First-principles data

With r²SCAN, we obtain for intermetallic ZrTa2Pd3Zn6 (Imm2) a density of states within about 0.4 eV of the Fermi energy of 0.296 states/eV per atom.
Calculations on Ca4AsSe2Cl (I4/mmm) with r²SCAN yield a static dielectric constant ε0 of 11.9.